Crystal & Space group & System & Functional & Remark & Result \\
\hline
solid Cu(C15H21N2)2 (C15H21N2 has SMILES CN=C(C=C(C)[N-]CC(C)C)c1ccccc1) & - & molecular crystal, space group C2/c, Z = 2 in the primitive cell & rev-vdW-DF2 & this method missed its lab check on differences between like compounds; this functional's sublimation energies depend on the pseudopotentials & static sublimation energy (no vibrations) 178.0 kJ/mol; sublimation enthalpy at 298 K 171.4 kJ/mol; energy to separate the crystal into unrelaxed molecules 189.5 kJ/mol; energy change of a free molecule on relaxing from its shape in the crystal -11.6 kJ/mol \\
InN & P63mc & (0001) I1 intrinsic stacking fault, εzz = −3% (z ∥ plane normal), enthalpy at the corresponding fixed σzz & r²SCAN & not checked against measurements & fault energy 58.9 mJ/m² \\
gas-phase dissociative electron attachment e⁻ + Al(vinyl)3 → Al(vinyl)2⁻ + C2H3 & - & - & ωB97M-V//ωB97X-D3(BJ) & not checked against measurements & thermochemical threshold energy at 0 K 2.83 eV \\
unsaturated Si bond with three Si back-bonds near the SiO2/Si0.75Ge0.25(001) interface, Si0.75Ge0.25 being strained to Si & - & 0.8 Å into the Si0.75Ge0.25 from interface 2, total charge 0, reaction: Si• + HCl → Si-Cl + H & r²SCAN & one path at one site in one model; the released atom ends up bonded, not free; not checked against measurements & forward barrier 0.36 eV; reverse barrier 1.20 eV; reaction energy (final less initial state) -0.83 eV \\